First-principles data

Cu$_{9}$NTe$_{3}$ (Pm$\bar{3}$m, No. 221) was studied in r2SCAN, where its ν (Hill average) equals 0.435, its longitudinal sound velocity v$_{l}$ (polycrystalline) equals 3.665 km s⁻¹, its shear sound speed (polycrystalline) equals 1.242 km s⁻¹ and its Θ$_{D}$ (elastic) equals 167.6 K.

Within r2SCAN, MnPtCu$_{2}$ (P4/mmm, No. 123) is found to have a near-Fermi-level density of states (DOS, window half-width ≈ 0.2 eV) of 0.211 states/eV per atom, a ⟨v$_{F}$⟩ of 7.902 10⁵ m/s, a spin polarisation near the Fermi level of -10.80 %, an arithmetic mean of the Voigt and Reuss shear moduli of 72.78 GPa, a Young's modulus E in the Hill approximation of 191.2 GPa and a c$_{11}$ of 236.9 GPa.

Ir2CoPdSi2 (P3m1) (-1% biaxial strain in the (0001) plane) was studied in r²SCAN+rVV10, where its net magnetic moment μ equals 0.2 μB per atom.

Within LC-ωPBE, Cd4OS3 (Pmn21) (+3% uniaxial strain along [100], other dimensions held) is found to have a calculated lowest direct band-gap energy E$_{dir}$ of 6.689 eV.

PbTaNO$_{2}$ (P4/mmm, No. 123) (constrained to the BaTaNO$_{2}$ lattice) was studied in r2SCAN (remark: doubtful), where its average electron effective mass equals 0.51 m₀.

Zr$_{2}$Pt$_{3}$Pd$_{3}$ (Pmmm, No. 47) was studied in WC (remark: doubtful: it includes the strain energy of another functional's geometry), where its formation energy equals -1.0 eV per atom.

Within OFR2, Pd$_{5}$Zn$_{3}$ (Cmmm, No. 65) (biaxially strained by -1.5% in the (010) plane) is found to have a near-Fermi-level density of states (DOS, window half-width ≈ 0.2 eV) of 0.341 states/eV per atom.

Fe$_{5}$Pd (P$\bar{3}$m1, No. 164) was studied in WC, where its near-Fermi-level density of states (DOS, window half-width ≈ 0.2 eV) equals 0.961 states/eV per atom, its spin polarisation near the Fermi level equals -57.22 % and its largest on-site spin moment equals 2.774 μB.